{"formula": "Co8Pt3 (100) surface", "sg": "C2/m", "case": "7.8 Å slab", "xc": "MEAM (force field)", "surface energy γ [J/m2]": 2.2}
{"formula": "HfTiZn2", "sg": "P4/mmm", "case": "Sc substituting for Ti, 1 in 8", "xc": "r²SCAN+SOC", "remark": "doubtful: it includes the strain energy of another functional's geometry", "substitution energy E_sub [eV]": -0.1}
{"formula": "indium(II) selenide", "case": "thin (001)-oriented layer, thickness ≈ 9 Å, Al substituted for the outermost In", "xc": "DFT (PBEsol)", "calculated band gap [eV]": 0.0}
{"formula": "ZrPt2Si2", "sg": "P4/nmm", "case": "neutral native silicon interstitial (Si_i), 40-atom supercell, referenced to the pure elements", "xc": "DFT (PBEsol)", "formation enthalpy [eV]": 3.1}